PBEsol gives La2Ag4ZnIn3 in Amm2 (shear strain of +4.5% between the [100] and [010] directions) (remark: without LO-TO splitting) a top zone-centre optical mode of 229 1/cm.

PBEsol predicts that Cs3H2F in Immm (1.5 GPa) (remark: without LO-TO splitting) has a top zone-centre optical mode of 685 1/cm.